Simulation summary

formula  space group  theory  result
Sr$_{2}$RhIr$_{3}$Ge$_{4}$  P-4m2  DFT (r2SCAN)  mean net atomic charge of Sr from Bader analysis 1.41 e; mean net atomic charge of Rh from Bader analysis -0.53 e; mean net atomic charge of Ir from Bader analysis -1.13 e; mean net atomic charge of Ge from Bader analysis 0.27 e
Tl3CuF6  I4/mmm  r²SCAN+U  mean net atomic charge of Tl from Bader analysis 1.05 e; mean net atomic charge of Cu from Bader analysis 1.41 e; mean net atomic charge of F from Bader analysis -0.76 e
C$_{3}$H$_{14}$F$_{2}$N$_{2}$O$_{13}$S$_{2}$U$_{2}$  P2$_{1}$  r²SCAN+rVV10  mean net atomic charge of F from Bader analysis -0.74 e
Ba$_{4}$Ag$_{2}$Zn  I4/mmm  DFT (r2SCAN)  mean net atomic charge of Ba from Bader analysis 1.00 e; mean net atomic charge of Ag from Bader analysis -1.35 e; mean net atomic charge of Zn from Bader analysis -1.31 e
Ag$_{3}$ScSb$_{3}$Se$_{8}$  R-3m  DFT (r2SCAN)  mean net atomic charge of Ag from Bader analysis 0.41 e; mean net atomic charge of Sc from Bader analysis 1.81 e; mean net atomic charge of Sb from Bader analysis 1.02 e; mean net atomic charge of Se from Bader analysis -0.76 e
spinel ZnIn$_{2}$S$_{4}$  -  DFT (r2SCAN)  mean net atomic charge of Zn from Bader analysis 1.01 e; mean net atomic charge of In from Bader analysis 1.47 e; mean net atomic charge of S from Bader analysis -0.99 e
La2InSi2  P4/mbm  DFT (r2SCAN)  mean net atomic charge of La from Bader analysis 1.37 e; mean net atomic charge of In from Bader analysis -0.39 e; mean net atomic charge of Si from Bader analysis -1.18 e
BaZn$_{2}$GaSn  I4mm  DFT (r2SCAN)  mean net atomic charge of Ba from Bader analysis 1.22 e; mean net atomic charge of Zn from Bader analysis -0.09 e; mean net atomic charge of Ga from Bader analysis -0.40 e; mean net atomic charge of Sn from Bader analysis -0.64 e
Zr4RuRh3  P4/mmm  DFT (r2SCAN)  mean net atomic charge of Zr from Bader analysis 1.56 e; mean net atomic charge of Ru from Bader analysis -1.56 e; mean net atomic charge of Rh from Bader analysis -1.57 e
K3CrBr6  P21/c  r²SCAN+U+rVV10  mean net atomic charge of K from Bader analysis 0.85 e; mean net atomic charge of Cr from Bader analysis 1.52 e; mean net atomic charge of Br from Bader analysis -0.68 e
La$_{4}$SbPTe$_{2}$  P2/m  r²SCAN+rVV10  mean net atomic charge of La from Bader analysis 1.58 e; mean net atomic charge of Sb from Bader analysis -1.69 e; mean net atomic charge of P from Bader analysis -1.89 e; mean net atomic charge of Te from Bader analysis -1.37 e
KPb$_{2}$AcCl$_{8}$  Pmmm  r²SCAN+rVV10  mean net atomic charge of K from Bader analysis 0.86 e; mean net atomic charge of Pb from Bader analysis 1.38 e; mean net atomic charge of Ac from Bader analysis 2.28 e; mean net atomic charge of Cl from Bader analysis -0.74 e